First-principles data

1. Co₂Pt₆Ni in Fmmm, no. 69: PET-OMat-S (machine-learned potential) lowest optical phonon at the zone centre (negative if imaginary) 89.74 cm⁻¹
2. CO₂-III, pressure: 4 GPa: rVV10 lowest optical phonon at the zone centre (negative if imaginary) 87.66 cm⁻¹
3. Sr2NdRuO6 in Fm-3m: SevenNet-l3i5 (machine-learned potential) lowest optical phonon at the zone centre (negative if imaginary) -174.5 cm⁻¹
4. Ge₈Bi₂AsP₃ in Pm, no. 6: MACE-MPA-0 (machine-learned potential) lowest optical phonon at the zone centre (negative if imaginary) 22.56 cm⁻¹
5. Ba2LaSbO6 in P4/mmm: MACE-MPA-0 (machine-learned potential) lowest optical phonon at the zone centre (negative if imaginary) -145.3 cm⁻¹
6. TiTe₂, two-dimensional structure: r²SCAN lowest optical phonon at the zone centre (negative if imaginary) 97.66 cm⁻¹
7. Li₂CdMg in F4̄3m, no. 216: GGA-PBEsol lowest optical phonon at the zone centre (negative if imaginary) 161.1 cm⁻¹
8. Be₄HgTe₅ in I4̄m2, no. 119: GGA-PBEsol lowest optical phonon at the zone centre (negative if imaginary) 28.16 cm⁻¹, onset of strong absorption (10 per μm) 2.065 eV, reflectance at 589 nm 33.03 %, refractive index at 589 nm 3.619, extinction coefficient at 589 nm 0.530, refractive index at 193 nm 1.244
9. dolomite CaMgC₂O₆, +1.6% uniaxial deformation along [112̄0], cell otherwise fixed: GGA-PBEsol lowest optical phonon at the zone centre (negative if imaginary) 148.2 cm⁻¹, mean electronic relative permittivity 2.809, long-wavelength refractive index (mean over directions) 1.676; vs measured: unstrained CaMgC2O6 (dolomite, R-3): refractive index = 1.62 (single average value for birefringent mineral powder)
10. rutile-type PdF₂: r²SCAN lowest optical phonon at the zone centre (negative if imaginary) -174.6 cm⁻¹
11. FeIn₃ in P4₂/mnm, no. 136: SevenNet-0 (machine-learned potential) (remark: doubtful: it relaxed to a cell whose proportions differ from the given one's by over 8%) lowest optical phonon at the zone centre (negative if imaginary) 17.83 cm⁻¹
12. BaTiSe₃ in Pm3̄m, no. 221: GGA-PBEsol lowest optical phonon at the zone centre (negative if imaginary) 33.59 cm⁻¹
13. C8H7BrS2 in P-1: r2SCAN+D3(BJ)-ATM lowest optical phonon at the zone centre (negative if imaginary) 24.29 cm⁻¹, mean electronic relative permittivity 3.581, long-wavelength refractive index (mean over directions) 1.892
14. Ca₂NiO₃Br in P4/nmm, no. 129: rVV10 lowest optical phonon at the zone centre (negative if imaginary) 45.92 cm⁻¹
15. Ga₅Sn₃ in P4/mmm, no. 123: HSE (remark: doubtful: it relaxed to a cell whose proportions differ from the given one's by over 8%) lowest optical phonon at the zone centre (negative if imaginary) 20.50 cm⁻¹
16. Ta₃Mo₄ in I4/mmm, no. 139: EAM (force field) lowest optical phonon at the zone centre (negative if imaginary) 73.38 cm⁻¹
17. C₂₈H₂₀F₄N₆ in P2₁/m, no. 11: rVV10 lowest optical phonon at the zone centre (negative if imaginary) 22.48 cm⁻¹
18. half-Heusler YNiBi in F-43m, +2% biaxial strain in the (001) plane, other dimensions held: GGA-PBEsol lowest optical phonon at the zone centre (negative if imaginary) 137.8 cm⁻¹
19. C15 ScNi₂: SevenNet-l3i5 (machine-learned potential) lowest optical phonon at the zone centre (negative if imaginary) 114.3 cm⁻¹
20. BaSrZr₂O₆ in Pmm2, no. 25: SevenNet-l3i5+D3(BJ) (machine-learned potential) lowest optical phonon at the zone centre (negative if imaginary) 47.57 cm⁻¹
21. Mn5Rh in P4/mmm: GGA-PBEsol lowest optical phonon at the zone centre (negative if imaginary) 124.5 cm⁻¹
22. Sr₂Pt₆Si in C2/m, no. 12: PET-OMat-S (machine-learned potential) lowest optical phonon at the zone centre (negative if imaginary) 51.75 cm⁻¹
23. Pd2Cu3In2 in C2/m: r²SCAN lowest optical phonon at the zone centre (negative if imaginary) 63.34 cm⁻¹
24. MgTiRh4Zn2 in P4/mmm: GGA-PBEsol lowest optical phonon at the zone centre (negative if imaginary) 95.40 cm⁻¹
25. BiIn5S2Te7 in Cm: rVV10 lowest optical phonon at the zone centre (negative if imaginary) -50.31 cm⁻¹
26. NbZnCd₂In₃ in C2/m, no. 12: GGA-PBEsol lowest optical phonon at the zone centre (negative if imaginary) 13.91 cm⁻¹
27. AgAuGa₂Te₈ in P1̄, no. 2: PET-MAD-S 1.6 (machine-learned potential) lowest optical phonon at the zone centre (negative if imaginary) 40.82 cm⁻¹
28. Gd₂Ni₈PbGe in Immm, no. 71: PET-OMat-S (machine-learned potential) lowest optical phonon at the zone centre (negative if imaginary) 77.75 cm⁻¹
29. Pb₂ZnSTe₂ in I4/mmm, no. 139: SevenNet-0 (machine-learned potential) lowest optical phonon at the zone centre (negative if imaginary) -144.6 cm⁻¹
30. Mg3HgAg2 in P4/mmm: GGA-PBEsol lowest optical phonon at the zone centre (negative if imaginary) 57.67 cm⁻¹, reflectance at 589 nm 86.95 %, refractive index at 589 nm 0.956, refractive index at 193 nm 0.530, extinction coefficient at 193 nm 1.333
31. InAl3AsSb3 in Amm2: MACE-MPA-0 (machine-learned potential) lowest optical phonon at the zone centre (negative if imaginary) 43.94 cm⁻¹
32. Li2CdTl in F-43m: PET-OMAD-S (machine-learned potential) lowest optical phonon at the zone centre (negative if imaginary) 109.1 cm⁻¹